Computed values

MACE-MPA-0 (machine-learned potential) gives V5MnOs4 (P4/mmm) a bulk elastic modulus of 262 GPa.
SCAN predicts that TiPdPb (F-43m) has a computed direct band gap of 1.273 eV.
HSE06 gives Ta2Co3NiSi4 (C222) (remark: doubtful: the cell isn't fully relaxed) a cell volume per atom of 12.6 Å³ per atom.
vdW-DF-C09 predicts that LaPdAuSn2 (P4/nmm) has a formation energy per atom of -0.72 eV/atom.
HISS predicts that naquite (FeSi) has a cell volume per atom of 10.3 Å³ per atom.
HSE06 gives Rh2Pt2Ni3Al7 (P4/mmm) a computed band gap of 0.00 eV.
r2SCAN predicts that SnPb5SeTe5 (Cm) has a mean bond length between the Pb site and its 6 nearest neighbours of 3.243 Å.
r2SCAN predicts that MgIr2O6 (Cmmm) has a D(E) averaged from about 0.4 eV below to about 0.4 eV above EF of 0.476 states/eV per atom.
r²SCAN+SOC gives Cs2InCrBr6 (Fm-3m) (remark: not the ground state) a magnetization M of 0.30 Bohr magnetons per atom.
r2SCAN gives Cu3AgSn5 (I-4m2) a calculated density of 7.819 g/cc, a mean NN distance of 2.703 Å, a lattice parameter along the a axis of 4.477 Å, a lattice constant c of 18.90 Å and an avg. 1NN shell distance (Sn site) of 2.897 Å.
r²SCAN+D3(BJ) predicts that C10H20MgO12 (P-1) (at 0.5 GPa) has a wavenumber of the lowest-lying optical phonon at the Brillouin zone centre (negative if imaginary) of 62.27 cm-1.
SevenNet-0 (machine-learned potential) predicts that AlPO4 (P6422) (-1% biaxial strain in the (0001) plane) has an energy difference ΔE with respect to the unstrained lattice of 0.977 meV/atom and an average in-plane normal stress (+ tensile, − compressive) of -1.079 GPa.